Simulation summary

crystal; symmetry; system; method; remark; result
TaN; #187; chlorine trapped by the tantalum vacancy, Cl adjacent to 6 N and 7 Ta; DFT-r2SCAN; -; "shortest Cl-N interatomic distance 2.36 Å; shortest Cl-Ta interatomic distance 2.51 Å; off-centre distance of chlorine from the closest ideal tantalum site (vacated) 0.28 Å"
o-HfO2; #29; pair made of substitutional Sc on the Hf site and substitutional Ti on the Hf site, charge 0, spin 1/2, about C1 symmetry, nucleus: Ti with 7 O at 1.98 to 2.28 Å, part of the defect, 2.03 Å from the atom with the most spin; DD-PBE0 on HSE06 geometries; "a lower, rearranged state exists; the electron may be partly the host's own"; Voronoi atomic spin population ρ -0.033 electrons